PBEsol predicts that AgSnGe2Te4 in P2/m has a DOS near EF (about ±0.2 eV) of 0.428 states/eV per atom.